DFT (PBEsol) gives delafossite PtCoO2 (remark: doubtful) a near-Fermi-level density of states (DOS, window half-width ≈ 0.2 eV) of 0.165 states/eV per atom and an average v_F of 6.354 10⁵ m/s.
AM05 gives Hf3Ti2CN4 (R3m) a near-Fermi-level density of states (DOS, window half-width ≈ 0.2 eV) of 0.338 states/eV per atom.